Calculated properties

r²SCAN gives Yb3Pd2Ga9 [No. 71] a small-sphere absorption in water over the 400–700 nm range of 12 μm²/μm³ and a small-sphere absorption in water over the 700–1350 nm range of 4.3 μm²/μm³.

r²SCAN gives Sc2Pd5Ge [No. 55] a small-sphere absorption in water over the 400–700 nm range of 12 μm²/μm³ and a small-sphere absorption in water over the 700–1350 nm range of 5.5 μm²/μm³.